First-principles data

HISS predicts that Sc on Hf's site next to interstitial H in HfZrO4 (Pc) (net spin 1 μB at charge +1 and 0 μB at charge 0, in a metastable form at charge +1) (remark: such values missed their lab check) has a relaxation energy in charge state +1, from the equilibrium geometry of charge state 0 of 1.35 eV, a mean number of phonons emitted (Huang–Rhys factor) on relaxing in charge state +1 from the charge 0 geometry of 35, an effective vibrational energy ħΩ of the charge +1 state along the +1/0 configuration coordinate of 34 meV, a relaxation energy in charge state 0, from the equilibrium geometry of charge state +1 of 1.44 eV, a mean number of phonons emitted (Huang–Rhys factor) on relaxing in charge state 0 from the charge +1 geometry of 35 and an effective vibrational energy ħΩ of the charge 0 state along the +1/0 configuration coordinate of 36 meV.
optB88-vdW//rev-vdW-DF2 predicts that Ta(CH3)2Cl adsorbed on Al-terminated Al3Ta(110) precovered with 2.9 C2H5 per nm² (1.4 nm² cell) (remark: the same calculation in rev-vdW-DF2 missed its lab check on clean surfaces) has a formation energy taking Ta(s), CH₄(g), HCl(g) and H₂(g) as the reference states of -0.20 eV and a change in adsorbate binding energy from the clean surface (positive = weakened, negative = strengthened) of -0.07 eV.
rev-vdW-DF2//r2SCAN+rVV10 gives the etch step O3(g) → O (on 1 C) + O2 (on 1 C) (O3 breaking its O-O bond) on bare diamond(100), with symmetric dimers (2×1) (1.01 nm² cell) (remark: not checked against measurements; its electronic state is in doubt; r2SCAN+rVV10's magnetism here may be an artefact) a reaction energy referenced to the separated reactants of -4.31 eV.
ωB97M-V//r2SCAN+rVV10 gives OH adsorbed on AlN(10-10), with one OH on each top Al and one H on each top N (coverage 1.08 per nm², reacted: OH2 (with H from the surface, unbound)) (remark: not checked against measurements; the surface is metastable, as it has a lower form; other products may be lower) a ΔE_ads, reactive, from the gas phase (exothermic < 0) of -0.85 eV.